DFT results

1. Ta₁₁Al₄ (P2/m, #10), dilute Fe solute: DFT (r2SCAN) enthalpy of solution of Fe substituting for Ta -0.28 eV, solution energy of Fe on the Ta site at saturation -0.10 eV, volume change per Fe atom substituting for Ta -8.4 Å3